Calculated properties

transition-state theory on rev-vdW-DF2//r2SCAN+rVV10 gives the reaction RuCp2 → C10H9Ru* + H* (by C-H scission, with the H going to the surface's N; RuCp2 = bis(cyclopentadienyl)ruthenium) at a full inhibitor layer of 3-hexyne (bound by hexyne → C6H9* + ½ H2; 2.8 per nm²), less one molecule per cell, on bare TiN(100) slab (lateral cell area 1.78 nm², under 10 Pa of gas) (remark: not checked against measurements; the product can fall back, so it assumes a further step that takes 1 s; with estimated vibrations) a log10 of the site-normalized net reaction rate in s⁻¹ at 150 °C, with competing channels neglected of -18.4, a log10 of the site-normalized net reaction rate in s⁻¹ at 250 °C, with competing channels neglected of -17.2 and a log10 of the site-normalized net reaction rate in s⁻¹ at 350 °C, with competing channels neglected of -16.4.

r2SCAN molecular dynamics predicts that the recoil ejection of SiF from the surface of F/Si(100)-(2×1) (two F per dimer, one on each atom) (kick 25° from the outward normal at a random open azimuth to the group SiF as a whole, which has 3 Si-Si bonds to the surface and whose Si lies 1.51 Å below the highest atom, 1.18 nm² cell at 0 K, one trajectory after a recoil of 8.762 eV) has an instantaneous restoring force experienced by the SiF moiety at time 125.2 fs of 0.39 eV/Å, an instantaneous restoring force experienced by the SiF moiety at time 159.79 fs of 0.22 eV/Å and an instantaneous restoring force experienced by the SiF moiety at time 199.02 fs of 0.17 eV/Å.

rev-vdW-DF2 predicts that an overlayer of CH₃C on the N-terminated (10-11) surface of ε-TaN (surface cell area 1.12 nm²) (remark: not checked against measurements; the surface itself rearranges) has an average formation energy per adsorbate at a coverage of 10.7 nm⁻², relative to gas-phase CH₄ and H₂ of 2.32 eV.

ωB97X-D3(BJ) gives the reaction WBr₅(g) + Si₂H₆(g) → W(SiH₃)Br₄(g) + SiH₃Br(g) a S(TS) − S(separated reactants) at 298 K and 1 bar on the doublet spin surface of -196.7 J/(mol K) and a change in zero-point energy on going from the free reactants to the doublet transition state of 12.6 kJ/mol.